Calculated properties

In the lab, PbSnS3 (Pnma) shows a band gap of 1.05 eV (orthorhombic). Calculations on suredaite (PbSnS3) with HSE06 yield a calculated E_g^dir of 1.79 eV.

In the lab, CeRh3B2 (P6/mmm) shows an ordered moment of 0.56 μB (CeCo3B2 type, for Ce, localized Ce 4f contribution only, polarized neutron diffraction) and a saturation moment per atom of 0.067 μB. With r²SCAN, we obtain for CeRh3B2 (cerium rhodium boride) (#191) (remark: the magnetic order is undecided) a largest atom-resolved magnetic moment of 0.88 μ_B, a magnetisation μ_0M of 0.14 T, an absolute spin polarisation at the Fermi level of 5 % and a magnetic energy difference ΔE = E_other − E_FM (lowest-energy other order) of 0.0 meV per magnetic atom.

Calculations on ThFeSi (thorium iron silicide) (#129) with r²SCAN yield a formation energy of -0.5 eV/atom.

Calculations on Be2CrF6 (beryllium chromium fluoride) (#14) with r2SCAN+U+rVV10 (remark: the magnetic order is undecided) yield a largest atom-resolved magnetic moment of 3.07 μ_B, a magnetisation μ_0M of 0.42 T and a magnetic energy difference ΔE = E_other − E_FM (lowest-energy other order) of 0.0 meV per magnetic atom.